Calculations on La$_4$AuO$_4$I$_3$ [Amm2, No. 38] with r2SCAN + spin-orbit coupling yield a valence-band spin splitting of 29 meV, a CB spin splitting of 8 meV and a linear spin-splitting coefficient of the conduction band of 0.27 eV Å.